Calculated properties

Compound	Space group	Method	Result
Ti2Ni2In	P4/mbm	DFT-PBE	magnetic moment 0.00 μB per atom
AlCl2F	Immm	an optimally tuned hybrid (PBE-based)	calculated excess of the least direct gap over the band gap, by the optimally tuned hybrid 0.08 eV; tuned share of exact exchange at short range 47.1 %; spread of the Wannier function that it's tuned on 1.41 Å²